First-principles data

| Formula | Symmetry | System | Theory | Remark | Total spin moment per cell [Bohr magnetons] | Maximum local spin moment [Bohr magnetons] |
|---|---|---|---|---|---|---|
| In5AlAs4Sb2 | P3m1 | neutral In-on-As antisite (site 2 of 4), 36-atom cell | DFT (r2SCAN) | doubtful: the moment doesn't fit the electron count, so bands are partly filled on this k-mesh | 1.556 | 0.193 |
| KTe3O6F | R-3 | neutral F vacancy, 44-atom cell | r2SCAN+D4 | - | 1 | 0.033 |
| double perovskite Sr2AlTaO6 | Fm-3m | Fe substituting for Ta, 1 in 4 | LDA+U | - | 3 | 2.833 |
| hexagonal WSi₂ | - | Gd at the W position (Gd_W), 1-in-9 replacement | hybrid DFT (HSE06) | doubtful | 7.253 | 7.001 |